Calculated properties

Ga2Al2NP3 [P3m1, no. 156], [0001] axis strained uniaxially by -1.5% by DFT (LDA) => calculated direct band gap 0.175 eV
Hf2SnS2Se4 [P3m1, no. 156], under 3 GPa pressure by GLLB-SC => calculated direct band gap 1.782 eV